Calculated properties

Task: estimate the transition-state theory on HSE06-D3(BJ)//r2SCAN+rVV10 result for the reaction O-H* + Ru(tmm)(CO)3 → O-Ru(CO)3(tmm·H)* (Ru(tmm)(CO)3 = tricarbonyl(trimethylenemethane)ruthenium) at a full inhibitor layer of butylphosphonic acid (bound by BuPO3H2 + OH* → PC4H10O3* + H2O; 3.4 per nm²) on a-SiO2 (4.1 OH/nm²) (1.45 nm² cell, gas at 10 Pa) (remark: not checked against measurements; a structure isn't fully relaxed; from a constrained structure, not a true saddle; one patch of a glass that a learned potential made; the final products' energy is unknown; the slab has a lower form; with estimated vibrations).
Answer: base-10 logarithm of the per-site net rate in s⁻¹ at 150 °C, assuming no competing reactions -40.6, base-10 logarithm of the per-site net rate in s⁻¹ at 250 °C, assuming no competing reactions -33.2 and base-10 logarithm of the per-site net rate in s⁻¹ at 350 °C, assuming no competing reactions -28.1

Task: estimate the transition-state theory on ωB97M-V//r2SCAN+rVV10 result for the reaction [C4H10N]* + MoO2Cl2 → Cl* + [C4H10N]MoO2Cl at a full inhibitor layer of butylamine (bound by BuNH2 + OH* → C4H10N* + H2O; 3.6 per nm²) on amorphous Al2O3 with 7.2 OH per nm² (1.11 nm² cell, gas at 10 Pa) (remark: not checked against measurements; from a constrained structure, not a true saddle; one patch of a glass that a learned potential made; the separated products may be too high; the slab has a lower form; with estimated vibrations).
Answer: base-10 logarithm of the per-site net rate in s⁻¹ at 250 °C, assuming no competing reactions -5.0, base-10 logarithm of the per-site net rate in s⁻¹ at 400 °C, assuming no competing reactions -4.1 and base-10 logarithm of the per-site net rate in s⁻¹ at 550 °C, assuming no competing reactions -3.4

Q: What does transition-state theory on rev-vdW-DF2//r2SCAN+rVV10 give for the reaction RuO4 → RuO4* (in which the surface's Si-N bond parts) on a-Si3N4 surface bearing 4.3 NH2 groups and 4.3 NH groups per nm² (1.16 nm² cell, gas at 10 Pa) (remark: this method missed its lab check on sticking probabilities; an electron probably moves on adsorption; an unconfirmed saddle; its edge-sharing tetrahedra may be unusually reactive; its electronic state is in doubt; one patch of a glass that a learned potential made; the slab has a lower form; with estimated vibrations)?
A: The base-10 logarithm of the per-site net rate in s⁻¹ at 150 °C, assuming no competing reactions is -5.2, the base-10 logarithm of the per-site net rate in s⁻¹ at 250 °C, assuming no competing reactions is -4.8, the base-10 logarithm of the per-site net rate in s⁻¹ at 350 °C, assuming no competing reactions is -5.9 and the base-10 logarithm of the per-site net rate in s⁻¹ at 450 °C, assuming no competing reactions is -6.8.

Q: What does transition-state theory on ωB97M-V//r2SCAN+rVV10 give for the reaction O-H* + Ru(PhEt)(Et-chd) → O-Ru(Et-chd)(PhEt·H)* (Ru(PhEt)(Et-chd) = (1-ethyl-1,4-cyclohexadiene)(ethylbenzene)ruthenium) on a-HfO2 (6.7 OH/nm²) (1.19 nm² cell, gas at 10 Pa) (remark: r2SCAN+rVV10 missed its lab check on sticking probabilities; a lower path may exist; crowded by its periodic images; one patch of a glass that a learned potential made; the product can fall back, so it assumes a further step that takes 1 s; with estimated vibrations)?
A: The base-10 logarithm of the per-site net rate in s⁻¹ at 150 °C, assuming no competing reactions is -16.3, the base-10 logarithm of the per-site net rate in s⁻¹ at 250 °C, assuming no competing reactions is -14.4, the base-10 logarithm of the per-site net rate in s⁻¹ at 350 °C, assuming no competing reactions is -14.7 and the base-10 logarithm of the per-site net rate in s⁻¹ at 450 °C, assuming no competing reactions is -14.9.